DFT results

GeSi3 (P-6m2), P_Si (site 1 of 3), site fraction 1/24 by DFT (r2SCAN) → lattice constant a 3.870 Å, lattice constant c 12.70 Å, mean distance from the doped site to its 4 nearest neighbours 2.362 Å, change in volume per atom -0.528 %
ScSbSTe2 (R3m), sheet, 3 layers by PBE+D3(BJ) → mean distance to the nearest neighbour 2.823 Å, height between the outermost atoms 26.14 Å, mean spacing of the layers 9.670 Å